* As vacancy near the heterointerface of Al0.25Ga0.75As grown pseudomorphically on GaAs(001), depth 0.7 Å in GaAs from interface 1, 4 Ga nearest neighbours: DFT-HSE06 (remark: one site in one model; a metastable level; the defect moves or rebonds away from this site; not converged with the cell's size; this method missed its lab check; includes rebonding) vertical level above valence band of GaAs (charge -2 to -3) 1.01 eV, relaxation energy after the vertical transition (charge -2 to -3) 0.28 eV, vertical level above valence band of GaAs (charge -3 to -2) 0.58 eV, relaxation energy after the vertical transition (charge -3 to -2) 0.15 eV, mass-weighted displacement ΔQ between the charge states (-2/-3) 29.8 amu^½ Å
* INT2 of the aqueous F⁻ cleavage of the Si–N bond in the Si(NH2)3–NH2 silicon nitride model cluster, 6 further explicit waters, etchant at 1 mol/L, associative path; at this point: adduct: B3LYP-D4/C-PCM Si-N distance (bond to the leaving group) 1.998 Å, Si-F distance (new bond) 1.728 Å, angle between the new bond and the bond to the leaving group 179 degrees